Q: What does DFT-r2SCAN give for ZrVAl6 (P4/mmm)?
A: The interband ε_2 averaged over 800–2500 nm is 24.

Q: What does r2SCAN+U+rVV10 give for Cs3Fe2Cl9 (P63/mmc)?
A: The mean Bader atomic volume of cesium is 35.6 Å^3, the mean Bader atomic volume of iron is 9.2 Å^3 and the mean Bader atomic volume of chlorine is 30.0 Å^3.

Q: What does DFT-r2SCAN give for Mn2TiSb (Fm-3m)?
A: The CIELAB lightness L* is 79, the CIELAB a* is -1, the b* value is 4 and the chroma C* is 4.

Task: estimate the DFT-r2SCAN result for AlCSc2Zr (P4/mmm).
Answer: shear modulus μ 96.1 GPa, modulus of elasticity 227 GPa, Poisson ratio (ν) 0.18, density 4.02 g cm⁻³, K 118 GPa and universal anisotropy index A^U 0.09

Task: estimate the r2SCAN+rVV10 result for C20H16N2O2 (P-1).
Answer: effective hole mass along a direction 28° from the a axis 0.95 m0 and hole effective mass at 12° from [11−1] 5.8 m0

Task: estimate the DFT-r2SCAN result for GaMg2Rh5Si2 (P4/mbm).
Answer: Si 3p orbital occupancy per atom 2.8 and mean energy of the filled silicon 3p states measured from the Fermi level -4.88 eV

Q: What does r2SCAN+U give for CuFeLa2O6 (P21/c)?
A: The fractional change in magnetic moment per fractional change in volume is 0.21 and the K is 165 GPa.

Task: estimate the DFT-r2SCAN result for AgAu5Bi (P4/mmm).
Answer: average partial charge on silver by Bader partitioning 0.31 e, average partial charge on gold by Bader partitioning -0.19 e and average partial charge on bismuth by Bader partitioning 0.66 e